Simulation summary

monoclinic C13H15Cl2NO (P2_1) was studied in r²SCAN+rVV10, where its absolute value of eQV_zz/h at the nitrogen nucleus equals 3.40 MHz and its highest NQR transition frequency for N equals 2.79 MHz.

Within DFT (r2SCAN), tetragonal silver vanadium oxide (Ag3VO4) (I-42m) is found to have an absolute value of eQV_zz/h at the oxygen nucleus of 0.745 MHz and a highest NQR transition frequency for O of 0.223 MHz.

ZnAlON (Pca21) was studied in DFT (r2SCAN), where its absolute value of eQV_zz/h at the aluminum nucleus equals 13.7 MHz, its highest NQR transition frequency for Al equals 4.07 MHz, its zz component of the O electric-field-gradient tensor in its principal axis system equals -5.15 ×10²¹ V/m², its O quadrupolar asymmetry parameter η_Q equals 0.15, its absolute value of eQV_zz/h at the oxygen nucleus equals 3.19 MHz and its highest NQR transition frequency for O equals 0.953 MHz.

Within r²SCAN+rVV10, monoclinic C12H12MnN10O2S2 (P2_1/c) is found to have an absolute value of eQV_zz/h at the oxygen nucleus of 8.50 MHz, a highest NQR transition frequency for O of 2.34 MHz, a zz component of the S electric-field-gradient tensor in its principal axis system of 21.2 ×10²¹ V/m², a S quadrupolar asymmetry parameter η_Q of 0.05, an absolute value of eQV_zz/h at the sulfur nucleus of 35.6 MHz and a highest NQR transition frequency for S of 17.8 MHz.

tetragonal Ag1 Al2 Ir2 Ni1 Ti2 (P-4m2) was studied in DFT (r2SCAN), where its absolute value of eQV_zz/h at the nickel nucleus equals 1.56 MHz, its highest NQR transition frequency for Ni equals 0.783 MHz, its zz component of the Ag electric-field-gradient tensor in its principal axis system equals 1.29 ×10²¹ V/m², its Ag quadrupolar asymmetry parameter η_Q equals 0.04, its zz component of the Al electric-field-gradient tensor in its principal axis system equals -0.09 ×10²¹ V/m² and its Al quadrupolar asymmetry parameter η_Q equals 0.84.

hexagonal As1 Ba3 Na3 P2 (P-62m) was studied in r²SCAN+rVV10, where its absolute value of eQV_zz/h at the barium nucleus equals 70.2 MHz, its highest NQR transition frequency for Ba equals 35.2 MHz, its zz component of the As electric-field-gradient tensor in its principal axis system equals -1.71 ×10²¹ V/m², its As quadrupolar asymmetry parameter η_Q equals 0.00, its absolute value of eQV_zz/h at the arsenic nucleus equals 12.8 MHz and its highest NQR transition frequency for As equals 6.42 MHz.

tetragonal sodium lithium thallium iodide (NaLi2TlI4) (I-42m) was studied in r²SCAN+rVV10, where its absolute value of eQV_zz/h at the iodine nucleus equals 120 MHz and its highest NQR transition frequency for I equals 34.5 MHz.

Within r²SCAN+rVV10, C26H28Cl2N4O2RuS2 (C2) is found to have an absolute value of eQV_zz/h at the oxygen nucleus of 9.44 MHz, a highest NQR transition frequency for O of 2.82 MHz, a zz component of the S electric-field-gradient tensor in its principal axis system of -11.9 ×10²¹ V/m², a S quadrupolar asymmetry parameter η_Q of 0.37, an absolute value of eQV_zz/h at the sulfur nucleus of 20.0 MHz and a highest NQR transition frequency for S of 10.2 MHz.